At the r2SCAN+D3(BJ) level, niobium-site germanium (Ge_{Nb}) in niobium diboride (NbB2) (P-3m1) (1 in 18) shows a substitution energy of 5.63 eV.

At the DFT-PBEsol level, oxygen-site silicon (Si_{O}) in rocksalt burnt lime (1 in 16) shows a substitution energy of 10.62 eV.

At the SevenNet-l3i5 (machine-learned potential) level, lanthanum-site calcium (Ca_{La}) in LaScZn2 (P4/mmm) (1 in 8) shows a substitution energy of 0.12 eV.

According to DFT-r2SCAN, iron-site zinc (Zn_{Fe}) in edgarite (Nb3FeS6) (1 in 4) (remark: doubtful: the run may have ended in a false, metastable or unconverged electronic or spin state) has a substitution energy of -0.56 eV.

According to DFT-PBEsol, beryllium-site gold (Au_{Be}) in Be3ZnTe4 (P-43m) (1 in 12) (remark: doubtful) has a substitution energy of 1.19 eV.

According to MACE-MPA-0 (machine-learned potential), Sn substituting for In (10-fold site) in BaIr2In9 (P6/mmm) (1 in 18) has a substitution energy of 0.03 eV.

According to DFT-PBEsol, As substituting for O (next to 1 Mo) in CuMoO4-III (P-1) (1 in 16) (remark: not the ground state; doubtful: the cell isn't fully relaxed) has a substitution energy of 1.89 eV.

According to DFT-r2SCAN, silicon-site germanium (Ge_{Si}) in Co3Si (I4/mcm) (1 in 8) (remark: doubtful: the cell isn't fully relaxed) has a substitution energy of 0.94 eV.

According to DFT-HSE06, tellurium-site copper (Cu_{Te}) (site 4 of 5) in In7Te10 (R32) (1 in 20) (remark: doubtful: it includes the strain energy of another functional's geometry) has a substitution energy of 3.05 eV.

At the DFT-r2SCAN level, Ta substituting for Nb in Y2NbIr3 (P63/mmc) (1 in 6) shows a substitution energy of -0.23 eV.

According to DFT-HSE06, Al substituting for Sn in BaAg2SnSe3Te (P1) (1 in 4) (remark: doubtful: it includes the strain energy of another functional's geometry) has a substitution energy of -0.93 eV.

According to DFT-r2SCAN, silicon-site indium (In_{Si}) (site 2 of 7) in ordered Ge3.5Si3.5C (P1) (1 in 14) (remark: doubtful) has a substitution energy of 1.05 eV.

According to PET-OMAD-S (machine-learned potential), palladium-site lithium (Li_{Pd}) in BaPdGa6 (P4/mmm) (1 in 4) has a substitution energy of 1.33 eV.

At the DFT-PBEsol level, Ge substituting for Si in YbOs2Si2 (I4/mmm) (1 in 10) shows a substitution energy of 0.67 eV.

At the DFT-PBEsol level, lithium-site lead (Pb_{Li}) in lithium triniobate (LiNb3O8) (Cm) (1 in 4) shows a substitution energy of 3.02 eV.

According to DFT-HSE06, lead-site bismuth (Bi_{Pb}) (site 1 of 6) in Pb6SSe3Te2 (Pmm2) (1 in 24) (remark: doubtful: it includes the strain energy of another functional's geometry) has a substitution energy of 1.12 eV.

At the DFT (LDA) level, Ga substituting for Zn in kesterite Cu2ZnGeS4 (I-4) (1 in 4) (remark: doubtful: it includes the strain energy of another functional's geometry) shows a substitution energy of 0.69 eV.

At the HSE06+D3(BJ) level, bismuth-site indium (In_{Bi}) (6-fold site) in laitakarite (Bi4Se3) (R-3m) (1 in 16) (remark: doubtful: it includes the strain energy of another functional's geometry) shows a substitution energy of -0.32 eV.

At the DFT-r2SCAN level, iodine-site selenium (Se_{I}) in potassium iododichloride (KICl2) (R-3m) (1 in 7) shows a substitution energy of 1.55 eV.

At the optB88-vdW level, I substituting for Se in Cu2HgGeS2Se2 (C2) (1 in 8) (remark: doubtful: it includes the strain energy of another functional's geometry) shows a substitution energy of 0.42 eV.

At the DFT-HSE06 level, O substituting for Cl in Cs2NaBiCl6 (Fm-3m) (1 in 18) shows a substitution energy of 2.35 eV.

At the DFT-r2SCAN level, sulfur-site bromine (Br_{S}) in Cu2ZnSiS2Te2 (C2) (1 in 8) shows a substitution energy of 1.54 eV.

According to DFT-PBEsol, gold-site nickel (Ni_{Au}) (8-fold site) in Sr3Au9Ag2 (C2/m) (1 in 18) has a substitution energy of 0.71 eV.

According to DFT-HSE06, arsenic-site phosphorus (P_{As}) (site 1 of 3) in ordered AlAs0.6Sb0.4 (R3m) (1 in 21) has a substitution energy of -0.05 eV.

According to rVV10, tin-site lead (Pb_{Sn}) (next to 6 S) in NbSnS3Se (P3m1) (1 in 6) has a substitution energy of 1.35 eV.

According to DFT-PBEsol, Nb substituting for Mo in W7Mo (R-3m) (1 in 4) (remark: doubtful) has a substitution energy of -0.39 eV.

At the DFT-PBEsol level, platinum-site gallium (Ga_{Pt}) in CaF2-type platinum dialuminide (1 in 16) (remark: doubtful) shows a substitution energy of 2.07 eV.

At the optPBE-vdW level, O substituting for N (site 2 of 6) in Zr4TiNbN6 (P3m1) (1 in 24) (remark: doubtful: it includes the strain energy of another functional's geometry) shows a substitution energy of -1.60 eV.

At the DFT (LDA) level, carbon-site silicon (Si_{C}) in MgHf2C (R3m) (1 in 7) (remark: doubtful: it includes the strain energy of another functional's geometry) shows a substitution energy of 2.52 eV.

At the SevenNet-0 (machine-learned potential) level, S substituting for Se in Sc2CuSe (P21/m) (1 in 8) shows a substitution energy of -0.43 eV.

According to DFT-r2SCAN, rhodium-site manganese (Mn_{Rh}) (site 1 of 2) in Rh3Co13 (P-6m2) (1 in 9) has a substitution energy of -0.01 eV.

At the DFT-PBEsol level, gallium-site germanium (Ge_{Ga}) (site 2 of 2) in ordered In0.2Ga0.8As0.4Sb0.6 (F222) (1 in 12) shows a substitution energy of 0.93 eV.